Simulation summary

PBEsol gives TaIrRhZn (I-4m2) an average DOS within approximately ±0.4 eV of the Fermi level of 0.301 states/eV per atom.